Crystal & Space group & Functional & Result \\
\hline
Ga2SbCl & P-6m2 & rev-vdW-DF2 & DOS near E_F (about ±0.2 eV) 0.250 states/eV per atom \\
TaVCSi & R3m & DFT-PBEsol & DOS near E_F (about ±0.2 eV) 0.901 states/eV per atom; average Fermi velocity 3.487 10⁵ m/s \\